1. Sr<sub>5</sub>Si<sub>2</sub>Bi in I4/mcm, neutral Bi-site vacancy (V<sub>Bi</sub>), pure-element reservoirs, 32-atom supercell: DFT-PBEsol (remark: doubtful: it relaxed to a cell whose proportions differ from the given one's by over 8%) E<sub>form</sub> 3.17 eV
2. ZrNi5Al4 in P4/mmm, neutral Zr vacancy, 40-atom cell, from the pure elements: DFT-PBEsol E<sub>form</sub> 2.58 eV
3. intermetallic LaAu<sub>6</sub> in C2/c, neutral La-site vacancy (V<sub>La</sub>), 28-atom cell, Au-rich growth conditions: DFT-PBEsol E<sub>form</sub> 1.26 eV
4. lithium scandium tantalum oxide LiSc<sub>2</sub>TaO<sub>6</sub> in R3, neutral O-site vacancy (V<sub>O</sub>) (4-fold site), pure-element reservoirs, 70-atom supercell: DFT-HSE06 E<sub>form</sub> 6.38 eV
5. NbFePd14 in P4/mmm, neutral Fe_{Pd} defect (site 4 of 5), vs. pure elements, 32 atoms/cell: r2SCAN+rVV10 E<sub>form</sub> -0.06 eV
6. rock-salt SrS in Fm-3m, neutral Sr-site vacancy (V<sub>Sr</sub>), 32-atom cell, S-rich growth conditions: DFT-PBEsol E<sub>form</sub> 3.16 eV
7. ilmenite-type NaMnCl<sub>3</sub>, neutral Na-site vacancy (V<sub>Na</sub>), pure-element reservoirs, 30-atom supercell: PET-OMat-S (machine-learned potential) E<sub>form</sub> 3.08 eV
8. HfZr2N in Cmc21, neutral Hf vacancy, 32-atom cell, from the pure elements: DFT-r2SCAN E<sub>form</sub> 4.02 eV
9. strontium copper bismuth selenide SrCuBiSe<sub>3</sub> in P-1, neutral Se-site vacancy (V<sub>Se</sub>) (5-fold site), pure-element reservoirs, 36-atom supercell: DFT-PBEsol E<sub>form</sub> 2.05 eV
10. indium aluminum antimonide In<sub>6</sub>AlSb<sub>7</sub> in P1, neutral In-site vacancy (V<sub>In</sub>) (site 4 of 6), pure-element reservoirs, 28-atom supercell: PET-OMat-S (machine-learned potential) E<sub>form</sub> 2.19 eV
11. CuGa4AlO8 in F-43m, neutral H interstitial, 28-atom cell, from the pure elements: DFT-r2SCAN (remark: doubtful: a missing or small moment may come from starting with too little spin, or none) E<sub>form</sub> 1.58 eV
12. MoRh7 in Fm-3m, neutral Rh-on-Mo antisite, 32-atom cell, Mo-rich: MACE-MPA-0 (machine-learned potential) E<sub>form</sub> 0.62 eV
13. strontium silver sulfide SrAg<sub>2</sub>S<sub>2</sub> in I4<sub>1</sub>/amd, neutral Ag-site vacancy (V<sub>Ag</sub>), pure-element reservoirs, 30-atom supercell: DFT-PBEsol E<sub>form</sub> 0.99 eV
14. lanthanum platinum tin silicide La<sub>2</sub>Pt<sub>3</sub>SnSi<sub>4</sub> in P-4m2, neutral Pt-site vacancy (V<sub>Pt</sub>) (5-fold site), pure-element reservoirs, 30-atom supercell: DFT-PBEsol (remark: doubtful) E<sub>form</sub> 2.00 eV
15. Zn<sub>2</sub>GeSiN<sub>4</sub> in Pm, neutral Si-on-Ge antisite (Si<sub>Ge</sub>), pure-element reservoirs, 32-atom supercell: MACE-MPA-0 (machine-learned potential) E<sub>form</sub> -2.26 eV
16. intermetallic Sr<sub>6</sub>ZnBi<sub>2</sub> in P31m, neutral Sr-site vacancy (V<sub>Sr</sub>) (11-fold site), pure-element reservoirs, 27-atom supercell: PET-OMat-S (machine-learned potential) E<sub>form</sub> 0.97 eV
17. europium molybdenum selenide EuMo<sub>6</sub>Se<sub>8</sub> in R-3, neutral Se-site vacancy (V<sub>Se</sub>) (3-fold site), pure-element reservoirs, 30-atom supercell: DFT-PBEsol E<sub>form</sub> 2.84 eV
18. intermetallic La<sub>2</sub>AgCu<sub>3</sub>Al<sub>4</sub> in P-4m2, neutral Al-site vacancy (V<sub>Al</sub>) (site 3 of 3), pure-element reservoirs, 30-atom supercell: PET-OMAD-S (machine-learned potential) E<sub>form</sub> 1.27 eV
19. Sc5InAl2 in I4/mcm, neutral Sc vacancy (12-fold site), 32-atom cell, from the pure elements: r2SCAN+SOC (remark: doubtful: it includes the strain energy of another functional's geometry) E<sub>form</sub> 2.32 eV
20. tantalum chromium aluminum carbide TaCr<sub>3</sub>Al<sub>2</sub>C<sub>2</sub> in P3m1, neutral C-site vacancy (V<sub>C</sub>) (next to 3 Cr and 3 Ta), pure-element reservoirs, 32-atom supercell: optB88-vdW (remark: doubtful: it includes the strain energy of another functional's geometry) E<sub>form</sub> 1.20 eV
21. intermetallic CoAg<sub>2</sub>CuSn<sub>4</sub> in P2/m, neutral Co-on-Sn antisite (Co<sub>Sn</sub>) (6-fold site), pure-element reservoirs, 32-atom supercell: DFT-r2SCAN E<sub>form</sub> 1.44 eV
22. intermetallic ScIrCoIn in F-43m, neutral Sc-on-In antisite (Sc<sub>In</sub>), pure-element reservoirs, 32-atom supercell: DFT-HSE06 (remark: doubtful: it includes the strain energy of another functional's geometry) E<sub>form</sub> -1.00 eV
23. HfTa3C2As2 in P3m1, neutral C vacancy (next to 6 Ta), 32-atom cell, from the pure elements: rev-vdW-DF2 (remark: doubtful: it includes the strain energy of another functional's geometry) E<sub>form</sub> 2.39 eV
24. ordered Sn<sub>0.5</sub>Ge<sub>6.5</sub>C in Cm, neutral Ge-site vacancy (V<sub>Ge</sub>) (site 10 of 13), pure-element reservoirs, 48-atom supercell: rev-vdW-DF2 (remark: doubtful: it includes the strain energy of another functional's geometry) E<sub>form</sub> -1.49 eV
25. iron aluminum boride Fe<sub>6</sub>Al<sub>2</sub>B in P-62m, neutral B-on-Al antisite (B<sub>Al</sub>), pure-element reservoirs, 27-atom supercell: MACE-MPA-0 (machine-learned potential) E<sub>form</sub> 0.56 eV
26. La5Ga2Sn in I4/mcm, neutral Ga-on-Sn antisite, 32-atom cell, from the pure elements: r2SCAN+rVV10 (remark: doubtful: it includes the strain energy of another functional's geometry) E<sub>form</sub> 1.04 eV
27. scheelite-type CaSeO<sub>4</sub>, neutral Se-site vacancy (V<sub>Se</sub>), pure-element reservoirs, 24-atom supercell: SevenNet-0 (machine-learned potential) E<sub>form</sub> 5.59 eV
28. cesium platinum nickel selenide Cs<sub>2</sub>Pt<sub>2</sub>NiSe<sub>4</sub> in Fmmm, neutral Ni-site vacancy (V<sub>Ni</sub>), pure-element reservoirs, 36-atom supercell: r2SCAN+rVV10 (remark: doubtful: it includes the strain energy of another functional's geometry) E<sub>form</sub> 1.58 eV
29. RhGaSe3, neutral Rh vacancy in a sheet, 20-atom cell, from the pure elements: SCAN (remark: doubtful: it includes the strain energy of another functional's geometry) E<sub>form</sub> 2.56 eV
30. TiIrPt2 in P4/mmm, neutral Ir vacancy, 32-atom cell, from the pure elements: SevenNet-l3i5 (machine-learned potential) E<sub>form</sub> 1.52 eV
31. HSbS<sub>2</sub> in P-1, neutral S-site vacancy (V<sub>S</sub>) (next to 1 H), pure-element reservoirs, 32-atom supercell: PET-OMat-S+D3(BJ) (machine-learned potential) E<sub>form</sub> 1.45 eV
32. ordered CdS<sub>0.375</sub>Se<sub>0.625</sub> in P3m1, neutral Se self-interstitial (Se<sub>i</sub>), pure-element reservoirs, 48-atom supercell: PET-OMat-S (machine-learned potential) E<sub>form</sub> 1.36 eV